r²SCAN gives α-TiO (space group C2/m) an average distance from Ti to its 4 nearest neighbors of 2.077 Å.